DFT results

crystal, space group, system, functional, remark, result
tungstenite (WS2), "P63/mmc, no. 194", "H–Cl defect pair (H_i–Cl_S), 2H polytype, at the measured lattice, charge 0", r2SCAN meta-GGA, -, "Bader charge of W (one atom 2.5 Å from the defect's centre, the lower in value of 2 sorts there) 1.27 e; Bader charge of W (mean over 2 atoms 2.5 Å from the defect's centre, the higher in value of 2 sorts there) 1.38 e; Bader charge of S (mean over 2 atoms 3.0 Å from the defect's centre, the lower in value of 2 sorts there) -0.70 e; Bader charge of S (one atom 3.0 Å from the defect's centre, the higher in value of 2 sorts there) -0.66 e; Bader charge of S (mean over 2 atoms 3.2 Å from the defect's centre) -0.69 e; Bader charge of S (mean over 2 atoms 3.5 Å from the defect's centre) -0.65 e"
the gas-phase ligand exchange B(CH3)3 + Si2H6 → BH(CH3)2 + CH3SiH2SiH3, -, -, transition-state theory with Eckart tunneling on PBE0-D3(BJ)//ωB97X-D3(BJ), not checked against measurements, "log10 of the rate constant in cm³ molecule⁻¹ s⁻¹ (100 °C, high-pressure limit) -28.8; log10 of the rate constant in cm³ molecule⁻¹ s⁻¹ (200 °C, high-pressure limit) -25.9; log10 of the rate constant in cm³ molecule⁻¹ s⁻¹ (300 °C, high-pressure limit) -23.9; log10 of the rate constant in cm³ molecule⁻¹ s⁻¹ (400 °C, high-pressure limit) -22.5"
bare Ir(111), -, "Ti atom (in I2Ti; bonded to 2 I, and to 4 Ir of the surface) of reacted TiI4 (split into I2Ti (on Ir) and 2 × I (on Ir)), coverage 0.98 per nm²", r²SCAN+rVV10, other products may be lower, bond length Ti-I 2.71 Å; shortest bond length Ti-Ir (to the surface) 2.34 Å; longest bond length Ti-Ir (to the surface) 3.06 Å; height above the adsorbate-free surface's top heavy atom 1.9 Å
a-Si3N4 with 4.3 NH2/nm² and 4.3 NH/nm², -, "reaction Ru(tmm)(CO)3 → Ru(tmm)(CO)2* + CO (Ru(tmm)(CO)3 = tricarbonyl(trimethylenemethane)ruthenium) at a full inhibitor layer of butylamine (bound by BuNH2 → C4H11N*; 1.7 per nm²), 1.16 nm² cell", HSE06-D3(BJ)//r²SCAN+rVV10, not checked against measurements; an unconfirmed saddle; its edge-sharing tetrahedra may be unusually reactive; one patch of a glass that a learned potential made; the reference layer relaxed to a lower form; the slab has a lower form, "transition-state energy (relative to the separated reactants) 1.14 eV; activation barrier (from the adsorbed state) 1.93 eV; shift of the transition-state energy by the inhibitor (inhibited less uninhibited surface, each at its best site) 0.30 eV"
"In–Sb hydrolysis (cluster: In(OH)2(H2O)-SbH2, model for: InSb, reagent and solvent: water)", -, "3 further explicit waters, in pure water, hydrolysis", ωB97M-V/SMD//B3LYP-D4, this method missed its lab check; includes the metal's uptake of water; the metal may hold too few waters, electronic energy of the reactant complex relative to the separated reactants -66.4 kJ/mol; electronic energy of the first transition state relative to the separated reactants (2 H transfers) 83.9 kJ/mol; electronic energy of the intermediate relative to the separated reactants (with the bond whole and no new group other than water on the metal) 20.2 kJ/mol; electronic energy of the product complex relative to the separated reactants 19.2 kJ/mol
electron-impact ion-pair formation from gas-phase SeH(SiH3) producing SeH⁻ and SiH3⁺, -, -, PBE0-D3(BJ)//ωB97X-D3(BJ), not checked against measurements, thermochemical threshold energy at 0 K 9.31 eV
single Sn atom on free-standing graphene with a 3-atom vacancy cluster (trivacancy), -, where it lands, r²SCAN+rVV10, -, Bader charge of Sn 1.03 e; Hirshfeld moment of Sn 0.00 μB; net spin moment 0 μB; shortest Sn-C distance 2.12 Å
gas-phase dissociative ionization e⁻ + WEtCl5 → WCl5⁺ + C2H5 + 2 e⁻, -, -, ωB97M-V//ωB97X-D3(BJ), not checked against measurements, thermochemical threshold energy at 0 K 9.61 eV
cubic W, "Im-3m, no. 229", "free-standing (110) nanofilm (thickness 0.67 nm), 3 atomic layers, with 7 F atoms/nm² adsorbed in an ordered layer on the top face", PBEsol on rescaled r²SCAN geometries, not checked against measurements, "adsorption energy per F atom (against ½ F2, negative if bound, without zero-point energy) -3.92 eV"
gas-phase DEA channel MoO2(OH)2 + e⁻ → MoO2(OH) + OH⁻, -, -, r²SCAN-D4//ωB97X-D3(BJ), not checked against measurements, thermochemical threshold energy at 0 K 3.07 eV
"As–Se pair (neutral atoms, isolated)", -, "lowest electronic state found, relative to the separate atoms", scalar-relativistic Hartree-Fock, not checked against measurements, interaction energy (0.25 Å apart) 11349.0 eV; interaction energy (0.3 Å apart) 7356.2 eV; interaction energy (0.35 Å apart) 4894.0 eV; interaction energy (0.4 Å apart) 3422.9 eV; interaction energy (0.45 Å apart) 2452.7 eV; interaction energy (0.5 Å apart) 1783.7 eV
vapor-phase oxidative addition (OA) step PtCl2(CO) + SiH2Cl2 → PtH(SiHCl2)Cl2(CO), -, -, collision theory for hard spheres 5 Å across, "not checked against measurements; no saddle was found, and the real rate may be far lower; may be far slower at low pressure", "log10 of an upper bound on the rate constant in cm³ molecule⁻¹ s⁻¹ (100 °C, high-pressure limit) -9.6; log10 of an upper bound on the rate constant in cm³ molecule⁻¹ s⁻¹ (200 °C, high-pressure limit) -9.5; log10 of an upper bound on the rate constant in cm³ molecule⁻¹ s⁻¹ (300 °C, high-pressure limit) -9.5; log10 of an upper bound on the rate constant in cm³ molecule⁻¹ s⁻¹ (400 °C, high-pressure limit) -9.5"
"P–Mn pair (neutral atoms, isolated)", -, "lowest electronic state found, relative to the separate atoms", scalar-relativistic CCSD(T), not checked against measurements, interaction energy (0.2 Å apart) 7228.3 eV; interaction energy (0.25 Å apart) 4630.5 eV; interaction energy (0.3 Å apart) 3037.7 eV; interaction energy (0.35 Å apart) 2056.9 eV; interaction energy (0.4 Å apart) 1445.6 eV; interaction energy (0.45 Å apart) 1046.9 eV
a-Al2O3 (7.2 OH/nm²), -, "surface Al atom (bonded to 4 O; 3.0 Å below the adsorbate-free surface's top heavy atom) beside reacted Hf(NEtMe)4 (turned into C12H33HfN4 (with H from the slab, on O)), coverage 0.45 per nm²", r²SCAN ΔSCF on r²SCAN+rVV10 geometries, "its lab check passed, but had no case like this; one small patch, and a learned potential made the glass; the surface is metastable, as it has a lower form; other products may be lower", core-level Al 2p3/2 binding-energy shift (relative to the substrate's own line) 0.10 eV; initial-state part of the Al 2p3/2 shift (relative to the substrate's own line) -0.01 eV; final-state (screening) part of the Al 2p3/2 shift (relative to the substrate's own line) 0.11 eV
a-SiO2 (4.1 OH/nm²), -, "O atom (in C4H11O2Si; bonded to C and Si) of the adsorbed product of the step O-Si(nPr)(OMe)2* + H2O → O-Si(nPr)(OH)(OMe)* + MeOH (earlier: Si(nPr)(OMe)3 binds at O-H and loses OMe as MeOH), coverage 0.69 per nm²", r²SCAN ΔSCF on r²SCAN+rVV10 geometries, "its lab check passed, but had no case like this; one small patch, and a learned potential made the glass; the surface is metastable, as it has a lower form; the product may have lower forms", "core-level O 1s binding energy (from the vacuum level of the adsorbate-free surface, calibrated to one measured line) 537.80 eV; core-level O 1s binding-energy shift (relative to the substrate's own line) -0.40 eV; initial-state part of the O 1s shift (relative to the substrate's own line) -0.74 eV; final-state (screening) part of the O 1s shift (relative to the substrate's own line) 0.34 eV"
t-phase ZrO2 (space group P42/nmc) with 12.5 cation% In and 12.5 cation% Nb, -, "stress-free, one quasi-random Zr24In4Nb4O64 cell", r²SCAN+rVV10, -, density 6.204 g/cm³; effective polar phonon frequency 187 cm-1
"(Lu, Ta):ZrO2, antipolar orthorhombic Pbca, Lu/(all cations) = 3.12%, Ta/(all cations) = 3.12%", -, "stress-free, one quasi-random Zr30LuTaO64 cell", DFT-LDA, not checked against measurements, shortest edge of the pseudocubic cell 4.986 Å; middle edge of the pseudocubic cell 5.031 Å; longest edge of the pseudocubic cell 5.210 Å
orthorhombic MoN, "Pnma, no. 62", "H interstitial (H_i), under 1 bar of H2, if no compound forms", r2SCAN meta-GGA, "not checked against measurements; the defect's cell may have distorted, which slightly raises its energy", log10 of the solubility in H atoms per host atom (100 °C) -30.7; log10 of the solubility in H atoms per host atom (400 °C) -18.6; log10 of the solubility in H atoms per host atom (800 °C) -13.0
low-density amorphous structure of InGaZnO4 at 5.24 grams per cubic centimetre, -, "In atom (bonded to 5 O; 2.31 Å from the defect) at an O vacancy holding one H (charge -1; as H on metal; the missing O was bonded to 1 In, 1 Ga and 1 Zn; nearest metals Ga at 1.8 Å, Zn at 2.1 Å, In at 2.3 Å, Zn at 2.9 Å and Zn at 3.2 Å)", HSE06 on r²SCAN geometries, "such values missed their lab check, which had only other elements; a learned potential made the glass; it may ionize in a larger cell; metals trap two of the electrons, and in HSE06 such forms are almost never as stable as charge +1", quadrupole coupling C_Q of ¹¹⁵In 109 MHz
Sn at the symmetric [1-210] tilt grain boundary with (10-11) boundary plane in hcp Ru, -, one solute atom per 0.66 nm², RPBE, only its sign in r2SCAN was checked against measurements, Rice-Wang change in the work of separation per solute atom (negative if embrittling) (solute at its most stable site on either fracture surface) -2.28 eV
"ZnO:Be (50 cat%), layered hexagonal structure with the layers fixed flat", -, "stress-free, one quasi-random Zn24Be24O48 cell", DFT-LDA, not checked against measurements, lattice constant a 3.002 Å; lattice constant c 4.690 Å
"fluorinated monoclinic HfO2(-111), with 18.3 F per nm²", -, "reaction Hf(NMe2)2* + F* + HNMe2(g) → Hf(NMe2)3* + HF(g) at a top Hf atom (originally bonded to already come out onto the surface, 6.3 Å from its site, and has 6 F), in a rebuilt form of the surface, 1.31 nm² cell", RPBE//r²SCAN+rVV10, "not checked against measurements; the surface has many rebuilt forms, and lower ones may exist; the surface is metastable, as it has a lower form", reaction energy of the ligand's uptake 1.21 eV
CsCl-type MgRh, -, "(001) top surface, current along [100], single crystal with fully diffuse surfaces", r²SCAN + a Boltzmann size-effect model, not checked against measurements; its bulk resistivity comes from a calculation that missed its lab check, thin-film resistivity at 295 K (5 nm thick) 10.9 μΩ cm; thin-film resistivity at 295 K (10 nm thick) 7.68 μΩ cm; thin-film resistivity at 295 K (20 nm thick) 5.91 μΩ cm
F dopant at the O site of amorphous In-Zn-O with cation ratio In:Zn = 1:1, -, "at an O site originally bonded to Zn at 1.93 Å, Zn at 1.95 Å, In at 2.05 Å, Zn at 2.18 Å", r2SCAN meta-GGA, a learned potential made the glass; not checked against measurements; one site in one model, "reaction energy of filling the O vacancy (negative if favourable) (from ½F2, charge 0 when empty and +1 when filled, Fermi level at the conduction band minimum) -4.56 eV; reaction energy of filling the O vacancy (negative if favourable) (from ½F2, charge +2 when empty and +1 when filled, Fermi level at the conduction band minimum) -3.81 eV"